crystal; space group; case; method; remark; result
Ru2Ga; P21/m; -; PBEsol+DMFT; -; "largest paramagnetic-state d-shell local moment at long times 0.133 μ_B; largest unscreened (instantaneous) d-shell local moment 1.583 μ_B; effective mass enhancement 1.200"
FeLa2LiO6; No. 148; Ge_Fe, 1 in 4; PBEsol+DMFT; not the ground state; "largest paramagnetic-state d-shell local moment at long times 2.783 μ_B; largest unscreened (instantaneous) d-shell local moment 3.064 μ_B"
B2 InRh; -; -; PBEsol+DMFT; -; "largest paramagnetic-state d-shell local moment at long times 0.090 μ_B; largest unscreened (instantaneous) d-shell local moment 1.143 μ_B"
Co7Ge4; P-6m2; neutral Co vacancy (site 2 of 4), 33-atom cell; PBEsol+DMFT; -; "largest paramagnetic-state d-shell local moment at long times 0.914 μ_B; largest unscreened (instantaneous) d-shell local moment 1.565 μ_B"
L12 Pt3V; -; -; PBEsol+DMFT; -; "largest paramagnetic-state d-shell local moment at long times 1.320 μ_B; largest unscreened (instantaneous) d-shell local moment 2.198 μ_B"
Zn6TiSc2; No. 191; (10-10) surface plane, 6.4 Å film; PBEsol+DMFT; -; "largest paramagnetic-state d-shell local moment at long times 0.879 μ_B; largest unscreened (instantaneous) d-shell local moment 1.919 μ_B; effective mass enhancement 1.293"
CuTi2Bi3; P-4m2; neutral Cu-on-Bi antisite (8-fold site), 24-atom cell; PBEsol+DMFT; -; "largest paramagnetic-state d-shell local moment at long times 0.363 μ_B; largest unscreened (instantaneous) d-shell local moment 1.708 μ_B"
nickel monoboride; No. 15; -; PBEsol+DMFT; -; "largest paramagnetic-state d-shell local moment at long times 0.074 μ_B; largest unscreened (instantaneous) d-shell local moment 1.057 μ_B"
AlCoGd3S7; No. 173; -; PBEsol+DMFT; -; "largest paramagnetic-state d-shell local moment at long times 0.830 μ_B; largest unscreened (instantaneous) d-shell local moment 1.484 μ_B"
NbSnS3Se; Pm; -; PBEsol+DMFT; -; "largest paramagnetic-state d-shell local moment at long times 0.206 μ_B; largest unscreened (instantaneous) d-shell local moment 1.678 μ_B; effective mass enhancement 1.125"
C40 chromium disilicide; -; Cd_Si, 16.7% Cd; PBEsol+DMFT; -; "largest paramagnetic-state d-shell local moment at long times 0.633 μ_B; largest unscreened (instantaneous) d-shell local moment 2.046 μ_B"
AlMo; No. 227; -; PBEsol+DMFT; -; "largest paramagnetic-state d-shell local moment at long times 0.035 μ_B; largest unscreened (instantaneous) d-shell local moment 1.726 μ_B"
AgAu4Mn; No. 123; Ni_Mn, 1 in 4; PBEsol+DMFT; not the ground state; "largest paramagnetic-state d-shell local moment at long times 3.945 μ_B; largest unscreened (instantaneous) d-shell local moment 4.024 μ_B"
Sn2Pd; No. 225; -; PBEsol+DMFT; -; "largest paramagnetic-state d-shell local moment at long times 0.014 μ_B; largest unscreened (instantaneous) d-shell local moment 0.710 μ_B; effective mass enhancement 1.007"
NiCrBaAs2; No. 119; neutral Cr_As, 25-atom cell; PBEsol+DMFT; -; "largest paramagnetic-state d-shell local moment at long times 4.605 μ_B; largest unscreened (instantaneous) d-shell local moment 4.652 μ_B"
Ru2Mn2ScLuSi4; No. 21; -; PBEsol+DMFT; -; "largest paramagnetic-state d-shell local moment at long times 2.556 μ_B; largest unscreened (instantaneous) d-shell local moment 2.943 μ_B"
CrW4VN6; No. 156; Cu_Cr, 1 in 4; PBEsol+DMFT; -; "largest paramagnetic-state d-shell local moment at long times 1.338 μ_B; largest unscreened (instantaneous) d-shell local moment 2.322 μ_B"
Al2Nb3C; No. 213; Tl_Al, 1 in 8; PBEsol+DMFT; -; "largest paramagnetic-state d-shell local moment at long times 0.079 μ_B; largest unscreened (instantaneous) d-shell local moment 1.700 μ_B"
Cr5TlSe8; No. 2; -; PBEsol+DMFT; -; "largest paramagnetic-state d-shell local moment at long times 3.205 μ_B; largest unscreened (instantaneous) d-shell local moment 3.416 μ_B"
Nb3W3PtAl; R3; -; PBEsol+DMFT; -; "largest paramagnetic-state d-shell local moment at long times 0.142 μ_B; largest unscreened (instantaneous) d-shell local moment 1.722 μ_B; effective mass enhancement 1.057"
Fe5Co2Ni; I4/mmm; neutral Ni vacancy, 32-atom cell; PBEsol+DMFT; -; "largest paramagnetic-state d-shell local moment at long times 2.268 μ_B; largest unscreened (instantaneous) d-shell local moment 2.608 μ_B"
Hf4TiZn5; P4/mmm; (101) surface, 6.3 Å film; PBEsol+DMFT; -; "largest paramagnetic-state d-shell local moment at long times 0.429 μ_B; largest unscreened (instantaneous) d-shell local moment 1.791 μ_B; effective mass enhancement 1.076"
CuKFCl2; No. 140; -; PBEsol+DMFT; -; "largest paramagnetic-state d-shell local moment at long times 0.893 μ_B; largest unscreened (instantaneous) d-shell local moment 0.952 μ_B"
Fe4LuB; No. 191; P_B, 1 in 6; PBEsol+DMFT; -; "largest paramagnetic-state d-shell local moment at long times 1.536 μ_B; largest unscreened (instantaneous) d-shell local moment 2.224 μ_B"
anti-CdI2-type Ti2O; P-3m1; -; PBEsol+DMFT; -; "largest paramagnetic-state d-shell local moment at long times 0.083 μ_B; largest unscreened (instantaneous) d-shell local moment 1.575 μ_B"
WVSiC3; No. 8; -; PBEsol+DMFT; -; "largest paramagnetic-state d-shell local moment at long times 0.147 μ_B; largest unscreened (instantaneous) d-shell local moment 1.685 μ_B; effective mass enhancement 1.090"
Ir4FeCa2Ge3; No. 115; -; PBEsol+DMFT; not the ground state; "largest paramagnetic-state d-shell local moment at long times 2.368 μ_B; largest unscreened (instantaneous) d-shell local moment 2.641 μ_B"
MnCo4Ni4; I4/mmm; -; PBEsol+DMFT; -; "largest paramagnetic-state d-shell local moment at long times 3.152 μ_B; largest unscreened (instantaneous) d-shell local moment 3.420 μ_B"
VHfS2Te2; No. 10; Sb_Te, 1 in 8; PBEsol+DMFT; -; "largest paramagnetic-state d-shell local moment at long times 1.576 μ_B; largest unscreened (instantaneous) d-shell local moment 2.239 μ_B"
3R-molybdenum disulfide; -; Rh_Mo, 7.69% Rh; PBEsol+DMFT; -; "largest paramagnetic-state d-shell local moment at long times 0.235 μ_B; largest unscreened (instantaneous) d-shell local moment 1.745 μ_B"
PdPt2V; No. 123; neutral Va_Pd, 32-atom cell; PBEsol+DMFT; -; "largest paramagnetic-state d-shell local moment at long times 1.610 μ_B; largest unscreened (instantaneous) d-shell local moment 2.352 μ_B"
Pd9MnCa2; No. 123; -; PBEsol+DMFT; -; "largest paramagnetic-state d-shell local moment at long times 4.128 μ_B; largest unscreened (instantaneous) d-shell local moment 4.200 μ_B"